DFT results

Task: estimate the r2SCAN+rVV10 on rescaled PBEsol geometries result for the N adatom on the (110) surface of cubic W [Im-3m] ((5 4 -1) vicinal without reconstruction, 11.6 Å wide terraces separated by steps running along [1-11], N–N spacing 8.2 Å parallel to the steps) (remark: this method missed its lab check).
Answer: terrace-to-step segregation energy (lowest-energy site on each, positive for enrichment at steps) -0.09 eV, change in step energy per unit length on moving N from the terrace to the step 11 meV/Å, base-10 logarithm of the occupation of the most favourable step site relative to the most favourable terrace site (dilute Boltzmann approximation, 25 °C) -1.5, base-10 logarithm of the occupation of the most favourable step site relative to the most favourable terrace site (dilute Boltzmann approximation, 200 °C) -1.0 and base-10 logarithm of the occupation of the most favourable step site relative to the most favourable terrace site (dilute Boltzmann approximation, 400 °C) -0.7

Task: estimate the HSE06 result for an O vacancy with added N near the interface of amorphous La2O3 on amorphous HfO2 (0.5 Å into the amorphous HfO2 from interface 1) (remark: one site in one model).
Answer: total spin moment in charge state -1 0.00 μB, shortest bond length of the N atom, to Hf, charge state -1 1.999 angstrom and Q(N) from IAO analysis, charge state -1 -0.77 e

Task: estimate the r2SCAN result for Ga on Si's site next to interstitial C in 4H-SiC [P63mc] (4H polytype, charge +1, on the Si site with 4 C at 1.89 to 1.90 Å and the C site with 4 Si at 1.89 Å) (remark: such values missed their lab check).
Answer: initial-state chemical shift of the carbon 1s binding energy for one atom 1.0 Å from the centre of the defect, referenced to the perfect lattice 2.44 eV, initial-state chemical shift of the carbon 1s binding energy for one atom 1.7 Å from the centre of the defect, referenced to the perfect lattice 1.93 eV, initial-state EB(defective) − EB(pristine) for C 1s, averaged over 2 atoms 2.3 Å from the defect center 0.14 eV, initial-state chemical shift of the carbon 1s binding energy for one atom 2.6 Å from the centre of the defect, referenced to the perfect lattice 0.25 eV, initial-state EB(defective) − EB(pristine) for C 1s, averaged over 2 atoms 3.1 Å from the defect center 0.45 eV and initial-state EB(defective) − EB(pristine) for C 1s, averaged over 2 atoms 3.3 Å from the defect center 0.64 eV

Task: estimate the HSE06 result for a Mn-on-In substitution (MnIn) in zinc blende InP [F-43m] (charge -1, spin 5/2, about Td symmetry, nucleus: P with 1 Mn at 2.48 Å and 3 In at 2.54 Å, 2.48 Å from the atom with the most spin, mean of 4 alike).
Answer: spin density integrated over the atom's Voronoi cell 0.015 electrons, p-projected spin magnetization within the atom's PAW sphere -0.016 electrons and d-projected spin magnetization within the atom's PAW sphere 0.006 electrons

Task: estimate the r2SCAN+rVV10 result for BCl3 adsorbed on Ge(100)-(2×1), with one SH and one H on each dimer, and every SH on the same side of the row (coverage 0.78 per nm², intact).
Answer: shortest B_ads–S_surf bond distance 1.99 angstrom and largest Δr(B–Cl) upon adsorption 0.116 angstrom

Task: estimate the r2SCAN molecular dynamics result for the recoil ejection of F from the surface of H/Si(110) (initially one H atop each surface Si) with 7.2 × 10¹⁴ cm⁻² of the H replaced by F (F bonded to 1 surface Si atom and 0.03 Å lower than the highest atom, initial velocity along the outward normal, 1.25 nm² supercell, T = 0 K) (remark: this method missed its lab check on differences between elements' cohesive energies; from the kinematics of one elastic head-on hit from behind, so not a sputtering threshold).
Answer: E_min for He ions to deliver the threshold recoil 12.3 eV, E_min for Ne ions to deliver the threshold recoil 7.10 eV, E_min for Ar ions to deliver the threshold recoil 8.12 eV, E_min for Kr ions to deliver the threshold recoil 11.8 eV, E_min for Xe ions to deliver the threshold recoil 16.1 eV and lowest primary electron energy able to impart the threshold recoil 58.2 keV

Q: What does B3LYP-D4/C-PCM give for the aqueous cleavage of the Si-Ge bond of Si(OH)-Ge at a corner of a ten-atom cage cut from silicon and capped with H, as on a (111) face, with Si elsewhere (a cluster model of SiGe) by OH⁻ (3 further explicit waters, etchant at 1 mol/L, direct path with no adduct) (remark: this method missed its lab check; ωB97M-V's barriers for Ge and SiGe are far above those from measured etch rates)?
A: The G(top) − G(bottom) at 25 °C for the two points that set the ωB97M-V barrier is 74.4 kJ mol⁻¹.

Q: What does HSE06 give for interstitial carbon near the 4H-SiC(0001)/Al2O3 interface (5.4 Å into 4H-SiC from interface 2, C face (000-1) of 4H-SiC against Al2O3, bonded to 1 C + 2 Si at charge +2 and to 4 Si at charge -2) (remark: one site in one model; the defect moves or rebonds away from this site; its depth differs with its charge; this method missed its lab check; includes rebonding)?
A: The fixed-geometry -1 → -2 level above the valence-band edge of 4H-SiC is 3.36 eV, the structural relaxation energy after vertical charging, q = -1 to q = -2 is 0.71 eV, the fixed-geometry -2 → -1 level above the valence-band edge of 4H-SiC is 2.07 eV, the structural relaxation energy after vertical charging, q = -2 to q = -1 is 0.58 eV and the ΔQ (-1/-2) is 7.1 amu^½ Å.